Simulation summary

| Formula | Symmetry | System | Functional | Remark | Result |
|---|---|---|---|---|---|
| monoclinic HfO2 | - | (Ti_Hf + Lu_Hf) complex, charge +2, spin 3/2, about C1 symmetry, nucleus: O with 2 Hf at 2.17 to 2.19 Å, 1 Ti at 2.21 Å and 2 O at 2.47 to 2.48 Å, 2.47 Å from the atom with the most spin | HSE | - | a_iso(¹⁷O) -15.3 MHz; anisotropic part b of the ¹⁷O hyperfine interaction (A∥ = a_iso + 2b) -39.8 MHz; eQV_zz/h at the ¹⁷O nucleus -13.6 MHz; asymmetry parameter of the electric-field-gradient (EFG) tensor 0.08; spin density integrated over the atom's Voronoi cell 0.801 electrons; s-projected spin magnetization within the atom's PAW sphere 0.012 electrons |
| monoclinic ZrO2 | - | (Ga_Zr + Cl_O) complex, charge +1, spin 1/2, on the O site with 3 Zr at a mean 2.09 Å, about C1 symmetry, nucleus: O with 1 Ga at 2.07 Å and 3 Zr at 2.26 to 2.30 Å, 2.63 Å from the atom with the most spin | PBEsol on HSE06 geometries | this charge is never the stable one | a_iso(¹⁷O) -0.74 MHz; anisotropic part b of the ¹⁷O hyperfine interaction (A∥ = a_iso + 2b) -4.87 MHz; eQV_zz/h at the ¹⁷O nucleus -2.28 MHz; spin density integrated over the atom's Voronoi cell 0.029 electrons |
| ordered Hf0.5Zr0.5O2 | #7 | (W_Hf + Al_Zr) complex, polar orthorhombic phase, Hf and Zr in alternate (001) planes, charge 0, spin 1/2, about C1 symmetry, nucleus: O with 1 W at 1.91 Å, 1 Hf at 2.23 Å and 1 Zr at 2.23 Å, 1.91 Å from the atom with the most spin | HSE | - | a_iso(¹⁷O) 1.35 MHz; anisotropic part b of the ¹⁷O hyperfine interaction (A∥ = a_iso + 2b) -5.86 MHz; eQV_zz/h at the ¹⁷O nucleus 3.13 MHz; asymmetry parameter of the electric-field-gradient (EFG) tensor 0.41; spin density integrated over the atom's Voronoi cell 0.032 electrons; p contribution to the site's PAW-sphere spin magnetisation 0.007 electrons |
| theta-Al2O3 | - | (Ga_Al + F_O) complex, charge 0, spin 1/2, on the Al site with 4 O at a mean 1.77 Å and the O site with 3 Al at a mean 1.83 Å, about Cs symmetry, nucleus: O with 1 Ga at 1.89 Å and 3 Al at 1.89 to 1.92 Å, 1.89 Å from the atom with the most spin | PBEsol on HSE06 geometries | this charge is never the stable one | a_iso(¹⁷O) -121 MHz; anisotropic part b of the ¹⁷O hyperfine interaction (A∥ = a_iso + 2b) -13.5 MHz; eQV_zz/h at the ¹⁷O nucleus -1.23 MHz; spin density integrated over the atom's Voronoi cell 0.092 electrons |
| ZrSiO4 | I41/amd | Al on Si's site next to Al on Si's site, charge -1, spin 1/2, about Cs symmetry, nucleus: O with 1 Al at 1.81 Å and 2 Zr at 2.22 to 2.34 Å, with the most spin | HSE | this charge is never the stable one | a_iso(¹⁷O) -46.2 MHz; anisotropic part b of the ¹⁷O hyperfine interaction (A∥ = a_iso + 2b) -123 MHz; eQV_zz/h at the ¹⁷O nucleus -14.2 MHz; asymmetry parameter of the electric-field-gradient (EFG) tensor 0.16; spin density integrated over the atom's Voronoi cell 0.828 electrons; s-projected spin magnetization within the atom's PAW sphere 0.012 electrons |
| rutile (TiO2) | - | point defect Co_Ti, charge +2, spin 3/2, about Cs symmetry, nucleus: O with 3 Ti at 1.94 to 1.97 Å, 3.31 Å from the atom with the most spin, mean of 2 alike | HSE | a lower, rearranged state exists | a_iso(¹⁷O) -1.12 MHz; anisotropic part b of the ¹⁷O hyperfine interaction (A∥ = a_iso + 2b) -1.19 MHz; eQV_zz/h at the ¹⁷O nucleus 1.72 MHz; asymmetry parameter of the electric-field-gradient (EFG) tensor 0.89; spin density integrated over the atom's Voronoi cell 0.018 electrons; s-projected spin magnetization within the atom's PAW sphere 0.001 electrons |
| β-Ga2O3 | #12 | (Ga_i + N_O) complex, charge +1, spin 1/2, on the O site with 3 Ga at a mean 1.87 Å, about Cs symmetry, nucleus: O with 4 Ga at 1.89 to 2.18 Å, 3.06 Å from the atom with the most spin | DD-PBE0 on HSE06 geometries | this charge is never the stable one | a_iso(¹⁷O) -68.2 MHz; anisotropic part b of the ¹⁷O hyperfine interaction (A∥ = a_iso + 2b) -8.94 MHz; eQV_zz/h at the ¹⁷O nucleus -2.57 MHz; spin density integrated over the atom's Voronoi cell 0.061 electrons |
| low quartz (SiO2) | - | (F_i + S_O) complex, charge 0, spin 1/2, about C1 symmetry, nucleus: O with 2 Si at 1.60 to 1.61 Å, 2.65 Å from the atom with the most spin | PBEsol on HSE06 geometries | - | a_iso(¹⁷O) -49.9 MHz; anisotropic part b of the ¹⁷O hyperfine interaction (A∥ = a_iso + 2b) -11.7 MHz; eQV_zz/h at the ¹⁷O nucleus -5.09 MHz; spin density integrated over the atom's Voronoi cell 0.081 electrons |
| hexagonal La2O3 | #164 | (V_La + Hf_La) complex, charge -1, spin 1/2, about C1 symmetry, nucleus: O with 1 Hf at 2.09 Å, 1 O at 2.20 Å and 2 La at 2.41 to 2.56 Å, part of the defect, 2.2 Å from the atom with the most spin | PBEsol on HSE06 geometries | this charge is never the stable one; not fully relaxed | a_iso(¹⁷O) -47.5 MHz; anisotropic part b of the ¹⁷O hyperfine interaction (A∥ = a_iso + 2b) -66.4 MHz; eQV_zz/h at the ¹⁷O nucleus -6.54 MHz; spin density integrated over the atom's Voronoi cell 0.443 electrons |
| antiferrodistortive TiSrO3 | - | point defect Pt_Ti, charge -1, spin 1/2, about C1 symmetry, nucleus: O with 1 Ti at 1.79 Å, 1 Pt at 2.17 Å and 3 Sr at 2.54 to 2.77 Å, 2.17 Å from the atom with the most spin | PBEsol on HSE06 geometries | some of the distortion may be the host's own | a_iso(¹⁷O) -111 MHz; anisotropic part b of the ¹⁷O hyperfine interaction (A∥ = a_iso + 2b) -17.0 MHz; eQV_zz/h at the ¹⁷O nucleus -3.08 MHz; spin density integrated over the atom's Voronoi cell 0.116 electrons |
| hafnon (HfSiO4) | - | vanadium substituting for hafnium, charge 0, spin 1/2, about D2d symmetry, nucleus: O with 1 Si at 1.62 Å and 2 Hf at 2.12 to 2.26 Å, 4.04 Å from the atom with the most spin, mean of 8 alike | PBEsol on HSE06 geometries | - | a_iso(¹⁷O) -0.38 MHz; anisotropic part b of the ¹⁷O hyperfine interaction (A∥ = a_iso + 2b) -0.28 MHz; spin density integrated over the atom's Voronoi cell 0.001 electrons |
| cubic Y2O3 | #206 | (Hf_Y + Ca_Y) complex, charge +1, spin 1/2, on the Y site with 6 O at a mean 2.28 Å and the Y site with 6 O at a mean 2.28 Å, about C1 symmetry, nucleus: O with 3 Y at 2.24 to 2.29 Å and 1 Ca at 2.35 Å, 2.95 Å from the atom with the most spin | HSE | - | a_iso(¹⁷O) -2.90 MHz; anisotropic part b of the ¹⁷O hyperfine interaction (A∥ = a_iso + 2b) -4.59 MHz; eQV_zz/h at the ¹⁷O nucleus 0.82 MHz; asymmetry parameter of the electric-field-gradient (EFG) tensor 0.79; spin density integrated over the atom's Voronoi cell 0.025 electrons; s-projected spin magnetization within the atom's PAW sphere 0.001 electrons |